First-principles data

Compound  Symmetry  System  Method  Remark  Result
Si₃H₈* scission to SiH₃SiHSiH₃* + H* on Si-terminated PtSi (011) (axis convention b < a < c) precovered by 15.8 Si nm⁻²  -  lateral cell area: 1.58 nm²  rev-vdW-DF2  not checked against measurements; the surface itself rearranges; the layer rearranges into a lower form than its reference; an adsorbed state may be short-lived; the search may have missed a lower arrangement of the layer  reaction energy E_rxn, non-interacting separate adsorbates -1.37 eV
the second intermediate in the aqueous oxidation of the Ge-Sn bond of GeF3-SnH3 (a cluster model of GeSn) by H2O2  -  3 further explicit waters, etchant at 1 mol/L, multistep oxidation; at this point: with the bond broken and nothing in its place  B3LYP-D4/C-PCM  -  r(Ge–Sn_leaving) 5.698 angstrom
N/Mo(100) (single adatom)  -  -  RPBE  the same calculation in r2SCAN+rVV10 missed its lab check on barriers; probably depends on the cell's size  minimum activation energy for surface diffusion by hopping 0.882 eV
transition state of the gas-phase ligand exchange Cu(hfac)(cod) + AlH3 → CuH(cod) + AlH2(hfac)  -  singlet path, step 2 of 2; cod: 1,5-cyclooctadiene, hfac: hexafluoroacetylacetonate  ωB97X-D3(BJ)  -  imaginary frequency magnitude 53 cm^-1; length of the additional Cu-Al bond between the two reactants 2.42 angstrom; order of the additional copper-aluminum bond between the two reacting species from Mayer analysis 0.37; length of the additional Cu-H bond between the two reactants 2.04 angstrom; order of the additional copper-hydrogen bond between the two reacting species from Mayer analysis 0.18; total Hirshfeld charge of the reactant 1 fragment 0.21 e
H loss from SiH₃CH₃* to give SiH₂CH₃* and H* on the Si-terminated (112) facet of tetragonal-phase MoSi₂ already carrying 5.6 I adatoms per nm²  -  lateral cell area: 1.24 nm²  RPBE//rev-vdW-DF2  the layer rearranges into a higher form than its reference, and a lower one may exist; the surface itself rearranges; the barrier may be far too high, as the path may not begin at the reactant's lowest pose; the search may have missed a lower arrangement of the layer  reverse barrier referenced to the products adsorbed separately 0.92 eV
amorphous InGaZnO4 with 6.9 OH per nm²  -  gain peak (mostly the symmetric C-H stretch of CH2 bonded to C and O) in the infrared difference spectrum (after less before, reacting groups only, field normal to the surface, 20 cm-1 line width) of the step O-H* + Si(OEt)4 → O-Si(OEt)3* + EtOH, 1.2 nm² cell  r²SCAN+rVV10  such values missed their lab check in r2SCAN+rVV10; one small patch, and a learned potential made the glass; the product may have lower forms  harm. freq. 3009 cm^-1
single-silanol α-cristobalite SiO₂(101) (4.9 nm⁻²) dosed with 2.5 nm⁻² HCl  -  one impact of a neutral 50 eV Ar atom, incident along the normal, on a line that passes 1.64 Å from O 0.3 Å below the top and 1.97 Å from H at the top, slab at 0 K, at the moment of the greatest force on the projectile  PBEsol on r²SCAN geometries  not checked against measurements; one trajectory, not a mean  E_pot relative to the resting slab plus the isolated projectile 21.16 eV
reaction Ti(CH2)(CH3)Cp2* → Ti(CH3)Cp2* + CH2* on N/Ti-terminated TiN(100)  -  -  rev-vdW-DF2  the barrier may be too low, as DFT didn't follow the whole path  stretched Ti-C bond length in the TS geometry (bond breaking) 3.69 angstrom; imaginary frequency of the transition state (magnitude, rigid slab) 43 cm^-1; net adsorbate charge at the transition state from Bader analysis -0.79 e; ZPE difference between transition state and initial state -0.08 eV
reaction Ti(CH3)2(Cp)* → Ti(CH3)2* + (Cp)* on Si/Ti-terminated Ti5Si3(0001)  -  -  harmonic transition-state theory on rev-vdW-DF2  this method missed its lab check on barriers; the program warned about an electronic state; the saddle has no imaginary mode on a rigid slab; the barrier may be far too high, as the path may not begin at the reactant's lowest pose; an earlier saddle may be higher  decadic logarithm of the forward rate coefficient in s⁻¹ at 200 °C 7.2; decadic logarithm of the forward rate coefficient in s⁻¹ at 300 °C 8.3; decadic logarithm of the forward rate coefficient in s⁻¹ at 400 °C 9.0; log10 of the site-normalized backward rate constant in s⁻¹ at unit coverages, 300 °C 7.4
Si–Si scission by aqueous HF/H₃O⁺ in SiH₂(OH)-SiH₃ (Si cluster model)  -  extra explicit H2O: 3, etchant: 1 mol/L, preassociated, mechanism: associative  ωB97M-V/SMD//B3LYP-D4  this method missed its lab check; the change with temperature is unreliable  maximum Gibbs energy rise from the reactants or any minimum to a later transition state at 80 °C 115.1 kJ mol⁻¹; decadic logarithm of the Eyring–Polanyi rate per bond in s⁻¹ at 80 °C with the pre-formed etchant complex at 1 mol dm⁻³ -4.2
rock salt MgO  -  nitrogen–nitrogen complex (N_O–N_O), charge +2, spin 1, about D2h symmetry, nucleus: Mg with 4 O at 1.91 to 2.17 Å and 2 N at 2.01 to 2.03 Å, 2.01 Å from the atom with the most spin, mean of 2 alike  r²SCAN on HSE06 geometries  the isotropic part lacks core polarization  ²⁵Mg isotropic hyperfine coupling constant 2.89 MHz; ²⁵Mg axial hyperfine parameter b (A∥ = a + 2b) -0.48 MHz
a Si dangling bond (backed by two N and one O) with added Cl near the interface of Si2N2O on Si(001)  -  3.4 Å into the amorphous Si2N2O from interface 2  HSE06 hybrid DFT  one site in one model  net spin magnetic moment in charge state 0 0.00 μ_B; minimum bond length at the Cl atom (Cl–Si bond), charge state 0 2.017 angstrom; intrinsic atomic orbital (IAO) partial charge of Cl in charge state 0 -0.24 e
wurtzite AlN  P6₃mc  hafnium–zirconium complex (Hf_Al–Zr_Al), lowest-energy configuration for each charge state  HSE06 hybrid DFT  not checked against measurements  (-1/0) level relative to the valence band maximum 4.90 eV; shift per unit pressure of the (0/-1) defect level measured from the valence band edge, ET − EV 6 meV/GPa; pressure coefficient of EC − ε(0/-1) 38 meV/GPa
Si dangling bond (two Si and one O back bonds) near the interface of Al-doped HfO₂/SiO₂/Si(001)  -  0.4 Å into the Si from interface 4, the lower (001) face of Si against SiO2, total charge 0, reaction: Si• + H2 → Si-H + H  HISS  one path at one site in one model; the released atom ends up bonded, not free; an end point may not be fully relaxed; the same calculation in HSE06 missed its lab check  transition-state energy relative to the isolated neutral dangling bond and gas-phase H₂ 0.96 eV; energy of the final state with respect to the neutral dangling bond plus free H₂ -0.01 eV
3C-SiC  -  vacant carbon site (Va_C), μ_tot(q = +2) = 0 μB, μ_tot(q = +1) = 1 μB  HISS  -  generalised configuration coordinate offset ΔQ between the +2 and +1 charge states 1.68 amu^½ Å; maximum ionic displacement between the +2 and +1 charge states 0.13 angstrom
H loss from SiH₄* to give SiH₃* and H* on the Si-terminated (112) facet of tetragonal-phase WSi₂ already carrying 6.4 Br adatoms per nm²  -  lateral cell area: 1.24 nm²  optB88-vdW//rev-vdW-DF2  the same calculation in rev-vdW-DF2 missed its lab check on clean surfaces' barriers; the layer has a lower arrangement that the search missed; the surface itself rearranges  transition-state level on the energy profile, with the gas-phase reactant as zero 0.54 eV
reactant complex of the gas-phase insertion Mo((CH3)3CN)2Cl2 + SiCl2 → Mo((CH3)3CN)2(SiCl3)Cl  -  calculated as a singlet  PW6B95-D3(BJ)//ωB97X-D3(BJ)  not checked against measurements  relative enthalpy at 298 K (vs. separated reactants) -50.1 kJ mol⁻¹
β-Si₃N₄(0001) surface terminated with 6.0 OH and 6.0 NH per nm²  -  band of the N-H stretch of hydrogen-bonded NH bonded to two Si (one mode per cell) at the reacting site after the step O-H* + Hf(NMe2)4 → O-Hf(NMe2)3* + HNMe2, A_cell = 1.5 nm²  r²SCAN+rVV10  the product may have lower forms  d_avg of the bonds involved in the stretching mode 1.013 angstrom; Cartesian harmonic force constant k coupling the two atoms along their bond 41.0 eV/Å²; H···O hydrogen-bond length 2.19 angstrom
bare Pt(111) surface  -  ordered monolayer of the thiol C10H5F17S (R-SH → RS* + ½ H2, R = 1H,1H,2H,2H-perfluorodecyl), 3 molecules/nm², 1 per cell  rev-vdW-DF2  this kind of calculation missed its lab check; such changes were mostly too negative  work function change upon coating -0.30 eV
HfC  Fm-3m  diffusion of interstitial osmium  r2SCAN meta-GGA  -  QTAIM (Bader) net atomic charge of Os at the saddle point 0.11 e; Os magnetic moment at the saddle point 0 μ_B; saddle-point relaxation volume 25.8 Å³; shortest Os-C interatomic distance at the saddle point 1.93 angstrom; shortest Os-Hf interatomic distance at the saddle point 2.21 angstrom
dimer-reconstructed Si(100)-(2×1) surface with each dimer atom capped by one F  -  etch step F(g) → F (on the site's own Ge), with the surface's Si-Si and Ge-F parted, and Si-F formed (the first reaction of F• near the Ge-Si back bond of (*Si)GeF3; once the site has reacted with 2 F2; Ge in place of the reacting Si atom), A = 1.18 nm² per surface cell  HSE06-D3(BJ)//r²SCAN+rVV10 with a ωB97M-V cluster correction  not checked against measurements  reaction energy referenced to the separated reactants -3.45 eV
an S vacancy with added H near the interface of amorphous HfO2 on monolayer WS2  -  1.5 Å into the monolayer WS2 from interface 1  r²SCAN+rVV10  one site in one model; not checked against measurements  energy required to remove the H atom to a free neutral atom at fixed defect charge -2 2.61 eV
ferroelectric LiNbO₃  R3c  niobium-site indium (In_Nb)  r2SCAN meta-GGA  -  r_min(In–O), charge state q = 0 2.06 angstrom; In dopant offset from the lattice site at q = 0 0.09 angstrom
the gas-phase dissociation TiCl4(CO) → TiCl4 + CO  -  -  CCSD(T)//ωB97X-D3(BJ)  not checked against measurements; some of this molecule's thresholds have a large triples correction  bond dissociation energy (BDE) at 0 K -0.01 eV